We ran RPBE on Na₆PBi [#187] (biaxially strained by +0.75% in the (0001) plane) and found that its calculated band gap is 0.00 eV.